Task: estimate the hybrid DFT (HSE06) result for Zr incorporated on the Li sublattice (Zr_Li) in ferroelectric lithium metaniobate [R3c] (remark: less sure for a partly filled d or f shell; the host's gap is unsure).
Answer: transition level below conduction band (+3/+2) 0.76 eV

Task: estimate the HSE06 ΔSCF on r2SCAN geometries result for a pair made of Al incorporated on the B sublattice and Be incorporated on the B sublattice (Al_B–Be_B) in h-boron nitride (at the measured lattice, charge -1, atom: Be with 3 N at 1.55 to 1.62 Å, part of the defect) (remark: such values missed their lab check, which had only other elements).
Answer: core-level Be 1s binding-energy shift (relative to Be on B's site at charge -1) 1.07 eV

Q: What does r2SCAN+rVV10 give for the reaction Si* + NbCl5(g) → [1 Nb in Si's place, with 1 Cl adsorbed]* + SiCl4(g) at a top Si atom (originally bonded to 4 O) on a-SiO2 carrying 1.4 free OH nm⁻² (periodic surface cell, 1.45 nm² in area) (remark: not checked against measurements; a state may be metastable; one patch of a glass that a learned potential made; the site is in a strained three-membered ring; the surface is metastable, as it has a lower form)?
A: The reaction energy of the conversion is -0.02 eV.

Task: estimate the HSE06 on r2SCAN+rVV10 geometries result for tetragonal (P42/nmc) Hf0.5Zr0.5O2 with Be on 3.12% of the cation sites and compensating vacancies on 1.56% of the O sites (clamped to the polar phase's (001) plane at +2% biaxial strain, in its own lowest orientation, one quasi-random Zr16Hf15BeO63 cell) (remark: not checked against measurements; the tetragonal cell is distorted, and is tetragonal only on average).
Answer: highest filled level relative to the polar Pca21 film's (aligned at the anions) -0.14 eV and lowest empty level relative to the polar Pca21 film's (aligned at the anions) 0.22 eV

Task: estimate the r2SCAN+rVV10 result for the reaction Ga-O + HBr → Ga-Br + H-O of one molecule with one Ga-O bond in a-Ga2O3 (on average for 3 bonds taken as representative) (remark: this method missed its lab check on reaction energies; a learned potential made the glass; the search is unsure in glasses with a metal; many such bonds gave no path; at some sites the attacked bond doesn't fully break; at some sites it includes a lasting rearrangement of the glass).
Answer: reaction energy (from the free gas and the empty glass, negative if favourable) 1.40 eV

Q: What does r2SCAN on r2SCAN+rVV10 geometries give for an O atom (bonded to C and Ti; accepting an H bond from N; one of 4 alike) of intact adsorbed Ti(OMe)4 on β-Si3N4(0001) with 6.0 NH2 and 6.0 NH per nm² (coverage 0.67 per nm²)?
A: The Bader charge of O (ground state) is -1.18 e, the Bader charge of O (with the core hole, counting its charge) is -0.71 e, the adsorbate's gain of Bader electrons with the core hole (which overstates the charge transfer) is 0.10 and the range of the initial-state O 1s shifts over the like atoms (highest less lowest) is 0.09 eV.

Task: estimate the binary-encounter-Bethe (BEB) theory on G0W0 levels//ωB97X-D3(BJ) result for gaseous PbCl4 (name: lead tetrachloride) (remark: not checked against measurements; too low, as an outer core shell is left out).
Answer: electron-impact ionization rate coefficient (Maxwellian electrons, kT = 2 eV) 2.5e-16 m³/s, electron-impact ionization rate coefficient (Maxwellian electrons, kT = 3 eV) 2.7e-15 m³/s, electron-impact ionization rate coefficient (Maxwellian electrons, kT = 5 eV) 2.1e-14 m³/s and electron-impact ionization rate coefficient (Maxwellian electrons, kT = 10 eV) 1.2e-13 m³/s

Task: estimate the r2SCAN+rVV10 result for the band of the symmetric Hf-O stretch of O bonded to two Al and Hf (mixed with the skeletal bend at Al bonded to six O; symmetric Al-O stretch of O bonded to two Al and Hf; one mode per cell) at the reacting site after the step O-H* + (O)2HfCl2* → (O)3HfCl* + HCl (earlier: HfCl4 binds at O-H and loses Cl as HCl, then the grafted group loses Cl as HCl to another O-H) on hydroxylated α-Al2O3(0001) with a bridging OH density of 15.3 nm⁻² (computational cell 1.4 nm² in area) (remark: such values missed their lab check in r2SCAN+rVV10; the product may have lower forms).
Answer: harmonic wavenumber 887 cm-1 and harmonic wavenumber with D in place of H 887 cm-1

Q: What does DD-RSH-CAM give for Br on P's site in zinc-blende BP [F-43m] (remark: unreliable, as a larger cell changes the relaxation energy greatly)?
A: The relaxation energy (electron capture at charge +2) is 0.15 eV and the mean phonon energy (electron capture at charge +2) is 70 meV.

Task: estimate the rev-vdW-DF2 result for AbbA–BccB–CbbC–BaaB-stacked 4L GaS (sites labeled bottom to top, uppercase for anions and lowercase for cations) (remark: not checked against measurements; this method probably binds layers somewhat too strongly).
Answer: interlayer binding energy (per interface) 15.85 meV/Å²

Q: What does DFT (r2SCAN) give for Ar_i migration in rhodium monosilicide [Pnma] (Ar on a Si site with the Si atom pushed out at rest, highest saddle for 3D diffusion, Ar coordinated by 3 Rh and 3 Si, host Rh and Si displaced from lattice sites) (remark: rough, from a coarse k-mesh)?
A: The relaxation volume is 28.8 Å³.

Task: estimate the r2SCAN molecular dynamics result for the recoil ejection of ZnCl from the surface of initially clean amorphous InGaZnO4 in which O is replaced by 2 Cl, 0.9 per square nanometre (kick away from the surface along its normal, on ZnCl as a whole incl. bridging ligands, 2 Zn-O, 1 Zn-Cl and 1 Cl-Zn anchoring bonds, Zn 1.37 Å below the topmost atom, 1.16 nm² cell, 0 K) (remark: not checked against measurements; a weaker kick sends it skimming sideways, and might free it in the end; a learned potential made the glass; the threshold for a recoil of one of its atoms alone could be quite different).
Answer: threshold recoil energy 11.5 eV and ratio of the threshold recoil energy to the frozen-atom removal energy 1.73